[GGA-PBEsol] Ta₅C₂N₃ [R3̄m]: near-Fermi-level density of states (DOS, window half-width ≈ 0.2 eV) = 0.387 states/eV per atom
[GGA-PBEsol] CsSnBrCl₂ perovskite [P4/mmm] (remark: doubtful: the gap is so narrow that the bands may be inverted): electron band mass = 0.06 m₀